A neutral tantalum vacancy defect (Vac_Ta) (site 2 of 3) in C3 Ta5 Ti1 (R3) (36-atom simulation cell) was studied in r2SCAN, where its average outward movement of the atoms coordinating the defect site equals 0.071 angstrom and its largest displacement magnitude among host-lattice atoms equals 0.085 angstrom.
A neutral Pd vacancy in Y2PdGa (P21/m) (32-atom cell) was studied in r2SCAN, where its average outward movement of the atoms coordinating the defect site equals 0.028 angstrom and its largest displacement magnitude among host-lattice atoms equals 0.117 angstrom.
A neutral phosphorus vacancy defect (Vac_P) in Ba2 Bi1 Ca2 O1 P1 (I4mm) (35-atom simulation cell) was studied in r2SCAN, where its average outward movement of the atoms coordinating the defect site equals 0.057 angstrom and its largest displacement magnitude among host-lattice atoms equals 0.128 angstrom.
A neutral manganese-on-arsenic antisite (Mn_As) in As1 Ca1 Mn2 N1 (Cmcm) (30-atom simulation cell) was studied in r2SCAN, where its average outward movement of the atoms coordinating the defect site equals -0.012 angstrom and its largest displacement magnitude among host-lattice atoms equals 0.174 angstrom.
A neutral Cm-for-platinum substitution (Cm_Pt) in CmPt2 (Fd-3m) (24-atom simulation cell) was studied in PBEsol, where its average outward movement of the atoms coordinating the defect site equals 0.015 angstrom and its largest displacement magnitude among host-lattice atoms equals 0.141 angstrom.
Within r2SCAN, a neutral nitrogen vacancy defect (Vac_N) in Ca1 N1 O2 Ta1 (I4/mcm) (40-atom simulation cell) is found to have an average outward movement of the atoms coordinating the defect site of 0.113 angstrom and a largest displacement magnitude among host-lattice atoms of 0.113 angstrom.
Within r2SCAN, a neutral silver-on-aluminum antisite (Ag_Al) (site 1 of 2) in Ag1 Al3 Sc4 (Pmmm) (32-atom simulation cell) is found to have an average outward movement of the atoms coordinating the defect site of -0.002 angstrom and a largest displacement magnitude among host-lattice atoms of 0.028 angstrom.
Within r2SCAN, a neutral chromium vacancy defect (Vac_Cr) in Au3 Cr1 (I4/mmm) (32-atom simulation cell) is found to have an average outward movement of the atoms coordinating the defect site of -0.025 angstrom and a largest displacement magnitude among host-lattice atoms of 0.026 angstrom.
Within r2SCAN, a neutral zirconium-on-palladium antisite (Zr_Pd) in Pd1 Sb1 Zr1 (Pnma) (24-atom simulation cell) is found to have an average outward movement of the atoms coordinating the defect site of 0.130 angstrom and a largest displacement magnitude among host-lattice atoms of 0.273 angstrom.
A neutral platinum vacancy defect (Vac_Pt) in Ge4 Ni1 Pt1 Zr2 (Pm) (32-atom simulation cell) was studied in PBEsol (remark: doubtful: the cell, or its vacuum, may be too small for this result), where its average outward movement of the atoms coordinating the defect site equals -0.258 angstrom and its largest displacement magnitude among host-lattice atoms equals 0.722 angstrom.
Within r2SCAN, a neutral Mn-on-Bi antisite in CaMn2Bi2 (P-3m1) (30-atom cell) is found to have an average outward movement of the atoms coordinating the defect site of -0.259 angstrom and a largest displacement magnitude among host-lattice atoms of 0.287 angstrom.
A neutral Mo vacancy (site 3 of 3) in ZrMo3S6Te2 (P3m1) (36-atom cell) was studied in r²SCAN+rVV10, where its average outward movement of the atoms coordinating the defect site equals 0.022 angstrom and its largest displacement magnitude among host-lattice atoms equals 0.202 angstrom.
A neutral germanium-on-gallium antisite (Ge_Ga) (site 3 of 3) in Ga4 Ge3 Sr2 Zn1 (P-4m2) (30-atom simulation cell) was studied in r2SCAN, where its average outward movement of the atoms coordinating the defect site equals 0.045 angstrom and its largest displacement magnitude among host-lattice atoms equals 0.115 angstrom.
A neutral Cu-on-Ag antisite (site 2 of 4) in Ag7Cu2 (C2/m) (36-atom cell) was studied in r2SCAN, where its average outward movement of the atoms coordinating the defect site equals -0.042 angstrom and its largest displacement magnitude among host-lattice atoms equals 0.095 angstrom.
A neutral selenium vacancy defect (Vac_Se) (site 3 of 3) in Cd5 Hg1 S1 Se5 (R3) (24-atom simulation cell) was studied in r2SCAN, where its average outward movement of the atoms coordinating the defect site equals -0.278 angstrom and its largest displacement magnitude among host-lattice atoms equals 1.357 angstrom.
Within r2SCAN, a neutral S vacancy (site 1 of 7) in Pb3Bi2S6 (P-1) (44-atom cell) is found to have an average outward movement of the atoms coordinating the defect site of -0.106 angstrom and a largest displacement magnitude among host-lattice atoms of 0.160 angstrom.